With DFT-r2SCAN, we obtain for a Zn atom (bonded to 4 O; 3.37 Å from the defect) at an O vacancy with one H 4.1 Å away (charge -1; as H on metal; the missing O was bonded to 1 In and 3 Zn; the metals nearest to the vacant site are In at 1.4 Å, Zn at 1.8 Å, Zn at 2.1 Å, Zn at 2.7 Å and Zn at 3.3 Å) in amorphous In-Zn oxide (In:Zn = 1:3) (remark: not checked against measurements; a learned potential made the glass; it may ionize in a larger cell; metals trap two of the electrons, and in HSE06 such forms are almost never as stable as charge +1; without the cell's charged background, about 0.2 eV higher per unit of positive charge; with the core hole its sign may differ) an initial-state Zn 1s binding-energy shift (relative to its element's mean in the defect-free film) of -0.09 eV and an initial-state Zn 1s binding-energy shift (relative to the same atom without the defect) of 0.11 eV.
Calculations on a Zn atom (bonded to 3 O and 1 H; to 4 O without the defect; 1.92 Å from the defect) at an O vacancy holding one H (charge +1; as H on metal; the missing O was bonded to 2 Ga and 1 Zn; nearest metals Ga at 1.9 Å, Zn at 2.0 Å, Ga at 2.5 Å, Ga at 2.5 Å and Zn at 3.5 Å) in amorphous Ga-Zn-O with Ga:Zn = 2:1 with DFT-r2SCAN (remark: such values missed their lab check; a learned potential made the glass; includes a lasting rearrangement of the glass) yield a quadrupole coupling C_Q of ⁶⁷Zn of 41.9 MHz and a field-gradient asymmetry η of 0.17.
Calculations on the product complex for the gas-phase ligand-exchange reaction WH3Cl3 + AlH3 → WH4Cl2 + AlH2Cl (spin singlet) with ωB97X-D3(BJ) yield an entropy at 298 K and 1 bar relative to the separated reactants of -150.7 J/(mol K), a W-Al distance (additional bond between the two reactants) of 2.67 Å, a W-Al Mayer bond order (additional bond between the two reactants) of 0.52, a W-H distance (additional bond between the two reactants) of 1.77 Å, a W-H Mayer bond order (additional bond between the two reactants) of 0.58 and a H-Al distance (shorter additional bond between the two reactants) of 1.78 Å.
With DFT-r2SCAN, we obtain for an unsupported (010) film with a thickness of 3.96 nm, made of ZrSi2 (Cmcm, no. 63) (slab of 26 atomic layers cleaved to leave Si 2.14 Å above the underlying Zr plane on each face) a density of states at the Fermi level of 0.291 states/(eV atom).
Calculations on one B atom on free-standing monolayer h-BN with a four-atom hole (one B and its three neighbours) with RPBE-D3(0) on r2SCAN+rVV10 geometries (remark: r2SCAN+rVV10 missed the one such barrier measured; bonds of the sheet break open; changing places with one of the sheet's atoms may be far easier; partly strain, at r2SCAN+rVV10's lattice constant) yield an energy relative to the free atom (at the transition state for passing through) of -2.95 eV and an energy relative to an adatom on the pristine sheet (at the transition state for passing through) of -2.38 eV.
Calculations on gaseous IrH(PF3)4 (10 Pa in 100 Pa N2) with unimolecular rate theory on CCSD(T)//PBE0-D3(BJ) (remark: the same calculation in ωB97M-V missed its lab check on main-group rates) yield a log10 of an upper bound on the total one-step unimolecular decomposition rate in s⁻¹ (100 °C) of -2.5 and a log10 of an upper bound on the total one-step unimolecular decomposition rate in s⁻¹ (200 °C) of 2.3.
Calculations on an O atom (bonded to 1 In, 2 Ga and 1 Zn; 3.69 Å from the defect) at an O vacancy holding two H (charge +2; as one H on metal and a hydroxyl; the missing O was bonded to 2 In and 1 Ga; nearest metals Ga at 1.8 Å, In at 2.1 Å, In at 2.5 Å, Ga at 2.9 Å and Zn at 3.1 Å) in amorphous mixed oxide of indium, gallium and zinc in the atomic proportions 2:3:1 with LAK on r2SCAN geometries (remark: such values missed their lab check; a learned potential made the glass) yield a quadrupole coupling C_Q of ¹⁷O of -1.32 MHz.
With RPBE//r2SCAN+rVV10, we obtain for the reaction N(surface) + 3 HF(g) → 3 F(surface) + NH3(g) on AlN(0001) with a 3/4 ratio of F to top-layer Al, after replacement of 4.0 N per nm² with 3 F per N (simulation cell with a 1.00 nm² cross-section parallel to the surface) (remark: not checked against measurements; a rebuilt layer, which a real surface needn't reach; the polar slab has an unscreened field) a mean reaction energy (from zero up to this coverage) of -3.36 eV and a mean reaction energy (from 3.0 per nm² up to this coverage) of -2.83 eV.